Calculated properties

CoCp2 adsorbed on Co(0001); rev-vdW-DF2 (remark: this method missed its lab check on binding energies); ΔG of adsorption at 200 °C and a pressure of 10 Pa, harmonic adsorbate model -0.02 eV; ΔG of adsorption at 300 °C and a pressure of 10 Pa, harmonic adsorbate model 0.25 eV; ΔG of adsorption at 400 °C and a pressure of 10 Pa, harmonic adsorbate model 0.52 eV
adsorbed C₂H₂ on the Si-terminated (011) facet of IrSi (axes chosen so that b < a < c); optB88-vdW//rev-vdW-DF2 (remark: the same calculation in rev-vdW-DF2 missed its lab check on binding energies); ΔG of adsorption at 200 °C and a pressure of 10 Pa, harmonic adsorbate model -0.79 eV; ΔG of adsorption at 300 °C and a pressure of 10 Pa, harmonic adsorbate model -0.53 eV; ΔG of adsorption at 400 °C and a pressure of 10 Pa, harmonic adsorbate model -0.26 eV
atomic I adsorbed on Si/Ti-terminated C54-TiSi2(131) (axes a < b < c); rev-vdW-DF2 (remark: this method missed its lab check on binding energies); ΔG of adsorption at 200 °C and a pressure of 10 Pa, harmonic adsorbate model -2.21 eV; ΔG of adsorption at 300 °C and a pressure of 10 Pa, harmonic adsorbate model -2.01 eV; ΔG of adsorption at 400 °C and a pressure of 10 Pa, harmonic adsorbate model -1.81 eV
CH₃C(O)NCH₂/Ni(111) adsorption system; rev-vdW-DF2 (remark: this method missed its lab check on binding energies); ΔG of adsorption at 200 °C and a pressure of 10 Pa, harmonic adsorbate model -0.71 eV; ΔG of adsorption at 300 °C and a pressure of 10 Pa, harmonic adsorbate model -0.41 eV; ΔG of adsorption at 400 °C and a pressure of 10 Pa, harmonic adsorbate model -0.12 eV
CH₃CH(CH₃)CH₃ adsorbed on Ru/Si-terminated CsCl-type RuSi(110); optB88-vdW//rev-vdW-DF2 (remark: the same calculation in rev-vdW-DF2 missed its lab check on binding energies); ΔG of adsorption at 200 °C and a pressure of 10 Pa, harmonic adsorbate model 0.54 eV; ΔG of adsorption at 300 °C and a pressure of 10 Pa, harmonic adsorbate model 0.77 eV; ΔG of adsorption at 400 °C and a pressure of 10 Pa, harmonic adsorbate model 0.99 eV
SiBrCl3 adsorbed on Si-terminated HfSi(210) (axes b < c < a); optB88-vdW//rev-vdW-DF2 (remark: the same calculation in rev-vdW-DF2 missed its lab check on binding energies); ΔG of adsorption at 200 °C and a pressure of 10 Pa, harmonic adsorbate model 0.42 eV; ΔG of adsorption at 300 °C and a pressure of 10 Pa, harmonic adsorbate model 0.67 eV; ΔG of adsorption at 400 °C and a pressure of 10 Pa, harmonic adsorbate model 0.92 eV
MoOF₃/Mo(110) adsorption system; rev-vdW-DF2 (remark: this method missed its lab check on binding energies); ΔG of adsorption at 200 °C and a pressure of 10 Pa, harmonic adsorbate model -2.70 eV; ΔG of adsorption at 300 °C and a pressure of 10 Pa, harmonic adsorbate model -2.39 eV; ΔG of adsorption at 400 °C and a pressure of 10 Pa, harmonic adsorbate model -2.09 eV
CH3 adsorbed on Al-terminated Al3Ta(110); optB88-vdW//rev-vdW-DF2 (remark: the same calculation in rev-vdW-DF2 missed its lab check on binding energies); ΔG of adsorption at 200 °C and a pressure of 10 Pa, harmonic adsorbate model -1.00 eV; ΔG of adsorption at 300 °C and a pressure of 10 Pa, harmonic adsorbate model -0.78 eV; ΔG of adsorption at 400 °C and a pressure of 10 Pa, harmonic adsorbate model -0.57 eV
Co(acac)3 adsorbed on Si-terminated CoSi2(111), acac: acetylacetonate; r2SCAN+rVV10//rev-vdW-DF2 (remark: the same calculation in rev-vdW-DF2 missed its lab check on binding energies); ΔG of adsorption at 200 °C and a pressure of 10 Pa, harmonic adsorbate model 0.38 eV; ΔG of adsorption at 300 °C and a pressure of 10 Pa, harmonic adsorbate model 0.73 eV; ΔG of adsorption at 400 °C and a pressure of 10 Pa, harmonic adsorbate model 1.08 eV
W(CH₃)₆/W(110) adsorption system; r2SCAN+rVV10//rev-vdW-DF2 (remark: the same calculation in rev-vdW-DF2 missed its lab check on binding energies); ΔG of adsorption at 200 °C and a pressure of 10 Pa, harmonic adsorbate model 0.15 eV; ΔG of adsorption at 300 °C and a pressure of 10 Pa, harmonic adsorbate model 0.40 eV; ΔG of adsorption at 400 °C and a pressure of 10 Pa, harmonic adsorbate model 0.65 eV
MoI4 adsorbed on Si-terminated Mo3Si(110); RPBE//rev-vdW-DF2 (remark: the same calculation in rev-vdW-DF2 missed its lab check on binding energies); ΔG of adsorption at 200 °C and a pressure of 10 Pa, harmonic adsorbate model -0.53 eV; ΔG of adsorption at 300 °C and a pressure of 10 Pa, harmonic adsorbate model -0.22 eV; ΔG of adsorption at 400 °C and a pressure of 10 Pa, harmonic adsorbate model 0.07 eV
adsorbed C₂H₂ on Ni/Si-terminated NiSi(111); r2SCAN+rVV10//rev-vdW-DF2 (remark: the same calculation in rev-vdW-DF2 missed its lab check on binding energies); ΔG of adsorption at 200 °C and a pressure of 10 Pa, harmonic adsorbate model -1.87 eV; ΔG of adsorption at 300 °C and a pressure of 10 Pa, harmonic adsorbate model -1.60 eV; ΔG of adsorption at 400 °C and a pressure of 10 Pa, harmonic adsorbate model -1.34 eV
adsorbed CH₃OH on N/Ti-terminated TiN(100); rev-vdW-DF2 (remark: this method missed its lab check on binding energies); ΔG of adsorption at 200 °C and a pressure of 10 Pa, harmonic adsorbate model 0.48 eV; ΔG of adsorption at 300 °C and a pressure of 10 Pa, harmonic adsorbate model 0.72 eV; ΔG of adsorption at 400 °C and a pressure of 10 Pa, harmonic adsorbate model 0.95 eV
Co(tmeda)Cl2 adsorbed on Al/Co-terminated CoAl(110), tmeda: tetramethylethylenediamine; rev-vdW-DF2 (remark: this method missed its lab check on binding energies; some starts fell apart, so it may be short-lived); ΔG of adsorption at 200 °C and a pressure of 10 Pa, harmonic adsorbate model -0.56 eV; ΔG of adsorption at 300 °C and a pressure of 10 Pa, harmonic adsorbate model -0.25 eV; ΔG of adsorption at 400 °C and a pressure of 10 Pa, harmonic adsorbate model 0.05 eV
Mo(C₆H₆)₂(ads) on hex. MoSi₂(10-11) (Si-term.); r2SCAN+rVV10//rev-vdW-DF2 (remark: the same calculation in rev-vdW-DF2 missed its lab check on binding energies); ΔG of adsorption at 200 °C and a pressure of 10 Pa, harmonic adsorbate model -0.11 eV; ΔG of adsorption at 300 °C and a pressure of 10 Pa, harmonic adsorbate model 0.13 eV; ΔG of adsorption at 400 °C and a pressure of 10 Pa, harmonic adsorbate model 0.38 eV
AlClF2 adsorbed on Al-terminated RuAl(100); RPBE//rev-vdW-DF2 (remark: the same calculation in rev-vdW-DF2 missed its lab check on binding energies); ΔG of adsorption at 200 °C and a pressure of 10 Pa, harmonic adsorbate model -0.74 eV; ΔG of adsorption at 300 °C and a pressure of 10 Pa, harmonic adsorbate model -0.47 eV; ΔG of adsorption at 400 °C and a pressure of 10 Pa, harmonic adsorbate model -0.20 eV
Rh(CH2CHCHCH2)Cp adsorbed on Rh(111); r2SCAN+rVV10//rev-vdW-DF2 (remark: the same calculation in rev-vdW-DF2 missed its lab check on binding energies; some starts fell apart, so it may be short-lived; the slab's lower magnetic state isn't used); ΔG of adsorption at 200 °C and a pressure of 10 Pa, harmonic adsorbate model -1.98 eV; ΔG of adsorption at 300 °C and a pressure of 10 Pa, harmonic adsorbate model -1.71 eV; ΔG of adsorption at 400 °C and a pressure of 10 Pa, harmonic adsorbate model -1.43 eV
CH3CCH adsorbed on Si-terminated TaSi2(10-12); RPBE//rev-vdW-DF2 (remark: the same calculation in rev-vdW-DF2 missed its lab check on binding energies); ΔG of adsorption at 200 °C and a pressure of 10 Pa, harmonic adsorbate model -0.30 eV; ΔG of adsorption at 300 °C and a pressure of 10 Pa, harmonic adsorbate model -0.03 eV; ΔG of adsorption at 400 °C and a pressure of 10 Pa, harmonic adsorbate model 0.24 eV
H₂ adsorbed on the ScSi (010) face terminated by scandium and silicon (c axis shortest, b axis longest); r2SCAN+rVV10//rev-vdW-DF2 (remark: the same calculation in rev-vdW-DF2 missed its lab check on binding energies); ΔG of adsorption at 200 °C and a pressure of 10 Pa, harmonic adsorbate model 0.65 eV; ΔG of adsorption at 300 °C and a pressure of 10 Pa, harmonic adsorbate model 0.82 eV; ΔG of adsorption at 400 °C and a pressure of 10 Pa, harmonic adsorbate model 0.99 eV
CH3N(CH3)CH2CHCH2 adsorbed on Al-terminated θ-CuAl2(001); rev-vdW-DF2 (remark: this method missed its lab check on binding energies); ΔG of adsorption at 200 °C and a pressure of 10 Pa, harmonic adsorbate model -0.41 eV; ΔG of adsorption at 300 °C and a pressure of 10 Pa, harmonic adsorbate model -0.10 eV; ΔG of adsorption at 400 °C and a pressure of 10 Pa, harmonic adsorbate model 0.21 eV
C₂H₆/Ru(10-11) adsorption system; r2SCAN+rVV10//rev-vdW-DF2 (remark: the same calculation in rev-vdW-DF2 missed its lab check on binding energies); ΔG of adsorption at 200 °C and a pressure of 10 Pa, harmonic adsorbate model 0.51 eV; ΔG of adsorption at 300 °C and a pressure of 10 Pa, harmonic adsorbate model 0.72 eV; ΔG of adsorption at 400 °C and a pressure of 10 Pa, harmonic adsorbate model 0.92 eV
Si₃H₈ on Si-terminated RhSi(011) (MnP prototype, axes b < a < c); rev-vdW-DF2 (remark: this method missed its lab check on binding energies; some starts fell apart, so it may be short-lived); ΔG of adsorption at 200 °C and a pressure of 10 Pa, harmonic adsorbate model 0.30 eV; ΔG of adsorption at 300 °C and a pressure of 10 Pa, harmonic adsorbate model 0.61 eV; ΔG of adsorption at 400 °C and a pressure of 10 Pa, harmonic adsorbate model 0.91 eV
Al(CH3)2Cp adsorbed on Al/Ir-terminated IrAl(110); rev-vdW-DF2 (remark: this method missed its lab check on binding energies); ΔG of adsorption at 200 °C and a pressure of 10 Pa, harmonic adsorbate model -1.41 eV; ΔG of adsorption at 300 °C and a pressure of 10 Pa, harmonic adsorbate model -1.06 eV; ΔG of adsorption at 400 °C and a pressure of 10 Pa, harmonic adsorbate model -0.72 eV
NO adsorbed on Si-terminated Mo5Si3(110); RPBE//rev-vdW-DF2 (remark: the same calculation in rev-vdW-DF2 missed its lab check on binding energies); ΔG of adsorption at 200 °C and a pressure of 10 Pa, harmonic adsorbate model -0.70 eV; ΔG of adsorption at 300 °C and a pressure of 10 Pa, harmonic adsorbate model -0.43 eV; ΔG of adsorption at 400 °C and a pressure of 10 Pa, harmonic adsorbate model -0.17 eV